DFT results

Crystal	Space group	Case	Method	Strain energy [meV/atom]	Mean in-plane stress σ_∥ (positive = tensile) [GPa]
In7PAs6	R3, rhombohedral	ε_biax = +1.5% in the (11-20) plane	PET-OMat-S (machine-learned potential)	4.011	1.439